Crystal	Case	Functional	Remark	log₁₀ of the upper-bound high-pressure-limit rate coefficient in s⁻¹ at 200 °C	log₁₀ of the upper-bound high-pressure-limit rate coefficient in s⁻¹ at 300 °C	log₁₀ of the upper-bound high-pressure-limit rate coefficient in s⁻¹ at 400 °C
gas-phase reaction AsF3 → AsF2 + F	-	a collision-limit estimate on PBE0-D3(BJ)	not checked against measurements	-34.5	-25.4	-19.1
gas-phase reaction MoCl5(OMe) → MoCl5 + OMe	-	a collision-limit estimate on CCSD(T)//PBE0-D3(BJ)	not checked against measurements	-2.6	1.2	3.8
gas-phase reaction W(NtBu)2(OMe)2 → W(NtBu)2(OMe) + OMe	-	a collision-limit estimate on r2SCAN-D4//PBE0-D3(BJ)	not checked against measurements	-25.1	-17.2	-11.7
the gas-phase reaction MoBr2 → MoBr + Br	-	a collision-limit estimate on PBE0-D3(BJ)	not checked against measurements	-19.5	-13.4	-9.1
gas-phase reaction Ga(NMe2)2(OH) → Ga(NMe2)(OH) + NMe2	-	a collision-limit estimate on PBE0-D3(BJ)	not checked against measurements	-11.9	-6.5	-2.6
gas-phase reaction Ta(NtBu)H3 → Ta(NtBu)H2 + H	-	a collision-limit estimate on PBE0-D3(BJ)	not checked against measurements	-18.5	-12.3	-7.9
the gas-phase reaction TiF(NMe2)3 → Ti(NMe2)3 + F	-	a collision-limit estimate on PBE0-D3(BJ)	not checked against measurements	-49.0	-37.5	-29.3
gas-phase reaction AsH2(OSiMe3) → AsH2 + OSiMe3	-	a collision-limit estimate on ωB97M(2)//PBE0-D3(BJ)	not checked against measurements	-19.3	-12.7	-8.1
the gas-phase reaction Ti(C5Me5)(NMe2)3 → Ti(C5Me5)(NMe2)2 + NMe2	-	a collision-limit estimate on PBE0-D3(BJ)	not checked against measurements	-6.3	-1.6	1.6
the gas-phase reaction SeCl(hmds) → SeCl + hmds	hmds: bis(trimethylsilyl)amido	a collision-limit estimate on ωB97M-V//PBE0-D3(BJ)	not checked against measurements	-10.8	-5.6	-1.8
the gas-phase reaction Hf(CH2tBu)Cl3 → HfCl3 + CH2tBu	-	a collision-limit estimate on CCSD(T)//PBE0-D3(BJ)	not checked against measurements	-14.6	-8.6	-4.4
gas-phase reaction Cu(OAc) → Cu + OAc	-	a collision-limit estimate on r2SCAN-D4//PBE0-D3(BJ)	not checked against measurements	-17.7	-11.7	-7.6
the gas-phase reaction SeBr2 → SeBr + Br	-	a collision-limit estimate on CCSD(T)//PBE0-D3(BJ)	not checked against measurements	-5.2	-1.6	1.0
gas-phase reaction Rh(EtCp)(C2H4)2 → Rh(EtCp)(C2H4) + C2H4	-	a collision-limit estimate on PBE0-D3(BJ)	not checked against measurements	0.1	3.3	5.6
the gas-phase reaction TiCl3(NEt2) → TiCl3 + NEt2	-	a collision-limit estimate on r2SCAN-D4//PBE0-D3(BJ)	not checked against measurements	-14.5	-8.7	-4.5
the gas-phase reaction LaCl3(PH3) → LaCl3 + PH3	-	a collision-limit estimate on PBE0-D3(BJ)	not checked against measurements	9.7	11.0	11.9